DFT results

Ca₂Ag₅Ga₃ (Cmc2₁, No. 36)
functional: r²SCAN
formation energy from the elements: -0.24 eV per atom

WGeAs (C2/m, No. 12)
functional: r²SCAN
formation energy from the elements: -0.01 eV per atom

Ba₂PrUO₆ (I4/m, No. 87)
functional: r²SCAN+U
formation energy from the elements: -3.49 eV per atom

Y₂NiIrAl (Imm2, No. 44)
functional: r²SCAN
formation energy from the elements: -0.76 eV per atom

KMoO(PO4)Cl (P4/nmm)
functional: r²SCAN+U
formation energy from the elements: -2.25 eV per atom

Y3IrAg2 (P-3m1)
functional: r²SCAN
formation energy from the elements: -0.54 eV per atom

NaAgMgI₄ (Imma, No. 74)
functional: r²SCAN+rVV10
formation energy from the elements: -0.98 eV per atom

Hf₂Ag₃In₂ (C2/m, No. 12)
functional: r²SCAN
formation energy from the elements: -0.08 eV per atom

ScIrGe₂ (Immm, No. 71)
functional: r²SCAN
formation energy from the elements: -0.73 eV per atom

CsTlNiI₄ (P2₁/m, No. 11)
functional: r²SCAN+U+rVV10
formation energy from the elements: -0.81 eV per atom

ZrPd₅Zn₄ (P4/mmm, No. 123)
functional: r²SCAN
formation energy from the elements: -0.60 eV per atom

Sc₆In₂N (Fm3̄m, No. 225)
functional: r²SCAN
formation energy from the elements: -0.83 eV per atom